Computed values

Task: estimate the DFT (PBEsol) result for the band of the antisymmetric C-H stretch of CH2 bonded to C and Zn (mixed with the antisymmetric C-H stretch of CH3 bonded to C; one mode per cell) at the reacting site after the step Hf-O-H* + ZnEt2 → Hf-O-ZnEt* + C2H6 (earlier: HfCl4 binds at O-H and loses Cl as HCl, then H2O replaces the grafted group's Cl with OH, releasing HCl (three times)) on OH-terminated α-cristobalite SiO2(101) with 4.9 single Si-OH groups per nm² (1.6 nm² cell) (remark: another conformer than in r2SCAN+rVV10; the product may have lower forms).
Answer: average bond length for the stretching mode 1.105 Å

Task: estimate the r2SCAN+rVV10 result for the band of the Si-H stretch of SiH bonded to three Si (the lower in wavenumber of 2 such; one mode per cell) at the reacting site after the step SiH3CH3(g) → SiH3* + CH3* (at two bonded surface atoms (bare Si and bare Si)) on otherwise H-saturated Si(110) surface (1.3 nm² cell) (remark: the product may have lower forms).
Answer: average bond length for the stretching mode 1.496 Å and Cartesian force constant of the bonded pair projected onto the bond axis 15.7 eV/Å²

Q: What does r2SCAN+rVV10 give for the band of the symmetric C-H stretch of CH2 bonded to two C (one mode per cell) at the reacting site after the step N-H* + Si(nPr)(OMe)3 → N-Si(nPr)(OMe)2* + MeOH on β-Si3N4(0001) with surface densities of 6.0 nm⁻² for NH2 and 6.0 nm⁻² for NH (1.5 nm² cell) (remark: the product may have lower forms)?
A: The average bond length for the stretching mode is 1.096 Å and the Cartesian force constant of the bonded pair projected onto the bond axis is 28.8 eV/Å².

Task: estimate the rev-vdW-DF2 result for the band of the antisymmetric C-H stretch of CH2 bonded to C and three Ru (one mode per cell) at the reacting site before the step Et* → CH2=CH2* + H* (earlier: Et is adsorbed alone) on bare Ru(0001) (1.0 nm² cell).
Answer: average bond length for the stretching mode 1.161 Å

Task: estimate the r2SCAN+rVV10 result for the band of the O-H stretch of OH bonded to Ga and In (one mode per cell) at the reacting site before the step O-H* + TiCl4 → O-TiCl3* + HCl on amorphous InGaZnO4 with 6.9 OH per nm² (1.2 nm² cell) (remark: one small patch, and a learned potential made the glass).
Answer: average bond length for the stretching mode 0.965 Å and Cartesian force constant of the bonded pair projected onto the bond axis 48.9 eV/Å²

Q: What does rev-vdW-DF2 give for the band of the Ir-C stretch of CH2 bonded to C and Ir (one mode per cell) at the reacting site before the step Et* + H* → C2H6 (earlier: C2H6 dissociates at a bond to H) on bare Ir(111) (1.0 nm² cell)?
A: The average bond length for the stretching mode is 2.142 Å.

Q: What does rev-vdW-DF2 give for the band of the symmetric Rh-C stretch of C bonded to O and three Rh (mixed with the skeletal bend at Rh bonded to C and 9 Rh; motion of the slab's own bonds; one mode per cell) at the reacting site after the step CoCp(CO)2 → Co(C5H5)(CO)* + CO* on bare (111)-oriented Rh (1.0 nm² cell) (remark: the product may have lower forms)?
A: The average bond length for the stretching mode is 2.073 Å.

Q: What does rev-vdW-DF2 give for the band of the C-H stretch of CH3 bonded to three Mo (one mode per cell) at the reacting site after the step AlMe2(OiPr) → AlMe(OiPr)* + Me* on bare (110)-oriented Mo (1.1 nm² cell) (remark: the product may have lower forms)?
A: The average bond length for the stretching mode is 1.120 Å.